DFT results

According to hybrid DFT (HSE06), the (110) surface of Heusler YCu2In [Fm-3m] (6.9 Å film) (remark: doubtful: it includes the strain energy of another functional's geometry) has a surface energy σ of 1.3 J/m^2. At the hybrid DFT (HSE06) level, the (1 1 0) tetragonal WPt5Cu4 surface [P4/mmm, #123] (thickness t = 3.9 Å) (remark: doubtful: it includes the strain energy of another functional's geometry) shows a surface energy σ of 2.1 J/m^2. At the N12 level, the (11-20) rhombohedral Sr2LaRh surface [R3m, #160] (thickness t = 4.1 Å) (remark: doubtful: it includes the strain energy of another functional's geometry) shows a surface energy σ of 0.5 J/m^2. According to DFT (PBEsol), the (1 1 0) pyrite-type PbO2 surface [Pa-3, #205] (thickness t = 7.6 Å) has a surface energy σ of 1.0 J/m^2. At the SevenNet-0 (machine-learned potential) level, the (1 0 0) tetragonal Sr2Sb2Te surface [I4/mmm, #139] (thickness t = 8.6 Å) shows a surface energy σ of 0.3 J/m^2. According to DFT (r2SCAN), the (1 0 0) tetragonal Ta2NbMo5 surface [I4/mmm, #139] (thickness t = 9.0 Å) has a surface energy σ of 2.9 J/m^2. According to mBEEF, the (1 0 0) tetragonal Zr2AgAl surface [I4/mmm, #139] (thickness t = 6.4 Å) (remark: doubtful: it includes the strain energy of another functional's geometry) has a surface energy σ of 1.5 J/m^2. At the PET-OMAD-S (machine-learned potential) level, the (1 0 0) tetragonal BeCd3S4 surface [I-42m, #121] (thickness t = 14.0 Å) shows a surface energy σ of 1.1 J/m^2. According to hybrid DFT (HSE06), the (0 1 0) monoclinic WIrRh surface [P21/m, #11] (thickness t = 4.3 Å) (remark: doubtful: it includes the strain energy of another functional's geometry) has a surface energy σ of 2.7 J/m^2. At the DFT (PBEsol) level, the (0 1 0) orthorhombic NbW2Mo3 surface [Cmmm, #65] (thickness t = 9.5 Å) shows a surface energy σ of 4.2 J/m^2. At the MACE-MPA-0 (machine-learned potential) level, the (1 1 0) tetragonal Ag3Cu2 surface [I4/mmm, #139] (thickness t = 5.9 Å) shows a surface energy σ of 0.9 J/m^2. At the PET-OMat-S (machine-learned potential) level, the (001) surface of CoNi2 [I41/amd] (15.5 Å film) shows a surface energy σ of 2.6 J/m^2. At the DFT (r2SCAN) level, the (10-11) rhombohedral Pt2Sn5 surface [R-3m, #166] (thickness t = 11.7 Å) shows a surface energy σ of 0.5 J/m^2. At the DFT (PBEsol) level, the (1 0 0) tetragonal Y2HfRh2 surface [P4/mbm, #127] (thickness t = 6.9 Å) shows a surface energy σ of 1.9 J/m^2. According to DFT (r2SCAN), the (1 0 0) monoclinic AlB5N6 surface [C2, #5] (thickness t = 7.9 Å) has a surface energy σ of 2.3 J/m^2. According to PET-OMat-S (machine-learned potential), the (11-20) hexagonal Mg5Zn surface [P-6m2, #187] (thickness t = 4.7 Å) has a surface energy σ of 0.7 J/m^2.